{"formula": "Si (silicon)", "sg": "#227", "case": "substitutional V on the Si site at the 30° Shockley partial dislocation, Burgers vector 1/6⟨112⟩, line along ⟨110⟩, glide plane (111), core structure: glide set, with its core atoms paired along the line, one defect per 15.4 Å of line", "xc": "HSE06 on r²SCAN geometries", "remark": "the same calculation in r2SCAN missed its lab check; for the charge and state that HSE06 prefers", "defect–dislocation interaction energy at defect charge q = -1, with attraction counted as positive [eV]": 0.53, "defect–dislocation interaction energy at defect charge q = 0, with attraction counted as positive [eV]": 0.85}